Calculations on V2O3(1 0 0) [C2/m, No. 12] (thickness t = 9.9 Å) with PBEsol yield a surface energy of 1.08 J/m².

Calculations on TaNb2C2(11-20) [R-3m, No. 166] (thickness t = 9.4 Å) with rev-vdW-DF2 (remark: doubtful: it includes the strain energy of another functional's geometry) yield a surface energy of 3.49 J/m².

Calculations on WO2(1 1 0) [Fm-3m, No. 225] (thickness t = 8.6 Å) with PBEsol yield a surface energy of 1.32 J/m².

Calculations on ScZr2N3(10-10) [P-3m1, No. 164] (thickness t = 8.3 Å) with PBEsol yield a surface energy of 3.33 J/m².

With PBEsol, we obtain for Ir2AuSi2(1 0 1) [I4/mmm, No. 139] (thickness t = 3.5 Å) a surface energy of 1.93 J/m².

With HSE06, we obtain for the (100) surface of NiTi [P21/m] (11.3 Å film) (remark: doubtful: it includes the strain energy of another functional's geometry) a surface energy of 2.31 J/m².

Calculations on RhSb2(0 0 1) [P21/c, No. 14] (thickness t = 6.0 Å) with PET-OMat-S+D3(BJ) (machine-learned potential) yield a surface energy of 0.97 J/m².

With PBEsol, we obtain for Mg2Sc3Cu(1 1 0) [P4/mmm, No. 123] (thickness t = 6.9 Å) a surface energy of 1.22 J/m².

Calculations on RhPdAs(10-10) [P-62m, No. 189] (thickness t = 22.3 Å) with r²SCAN yield a surface energy of 1.47 J/m².

With HISS, we obtain for SrHOI(1 1 0) [Pnma, No. 62] (thickness t = 9.2 Å) (remark: doubtful: it includes the strain energy of another functional's geometry) a surface energy of 0.35 J/m².

Calculations on CsMgTlTe2(0 1 0) [C2/m, No. 12] (thickness t = 7.0 Å) with PET-MAD-S 1.6+D3(BJ) (machine-learned potential) yield a surface energy of 0.37 J/m².

With PET-OMat-S (machine-learned potential), we obtain for Co2ZnAl3(1 0 1) [P4/mmm, No. 123] (thickness t = 10.9 Å) a surface energy of 1.74 J/m².